Formula & Symmetry & Theory & ε$_{∞}$ & min. optical phonon freq. (Γ point) [1/cm] & max. Gamma-point phonon frequency (incl. LO/TO splitting) [1/cm] \\
\hline
Ca$_{2}$Ge$_{7}$O$_{16}$ & P$\bar{4}$b2, no. 117 & r2SCANh & 3.17 & 44 & 904 \\
Si$_{2}$CN$_{4}$ & Aea2, no. 41 & HSE & 3.27 & 104 & 2515 \\